Calculated properties

Formula, Symmetry, Theory, Heat of formation [eV atom⁻¹]
BaHBr2, Pm, PBEsol, -1.77